| formula | symmetry | case | method | remark | result |
|---|---|---|---|---|---|
| Rh | Fm-3m | in compression along [110], other stresses relaxed | RPBE | - | true stress in compression at 0.8% strain 3.16 GPa; true stress in compression at 2% strain 8.43 GPa; true stress in compression at 4% strain 18.6 GPa; true stress in compression at 6% strain 30.7 GPa; true stress in compression at 8% strain 44.6 GPa; true stress in compression at 10% strain 60.2 GPa |
| WC | P-6m2, hexagonal | WC structure, under uniaxial compressive stress along [2-1-10] | RPBE | the structure may change to another form before the highest stress; past the first instability in r2SCAN | true stress in compression at 30% strain 311.8 GPa |